Simulation summary

Calculations on Pb2LaNbO6 [I4/m] with MACE-MPA-0 (machine-learned potential) yield a volume of 15.7 Å³ per atom.